Calculated properties

Within transition-state theory on r2SCAN+rVV10 (no better than guessing on published processes), the initial uptake of HfCl4 after the inhibitor trimethoxy(propyl)silane (100 Pa; a full layer wherever it stays) on bare W(110) vs. a-SiO2 (4.1 OH/nm²) (precursor at 10 Pa) (remark: this method missed its lab check on sticking probabilities; first steps on ideal surfaces, not a film's selectivity; one patch of a glass that a learned potential made; the slab has a lower form; this approach missed its lab check on selectivity) is found to have a log10 of the uptake rate on W(110) over that on SiO2 (150 °C) of 0.0.